DFT results

Task: estimate the PBEsol result for CoRu (R-3m, rhombohedral).
Answer: volume per atom 12.1 Å^3/atom

Task: estimate the rSCAN result for Pb3F5Br (Cmc21, orthorhombic) (P = 4.5 GPa).
Answer: volume per atom 17.2 Å^3/atom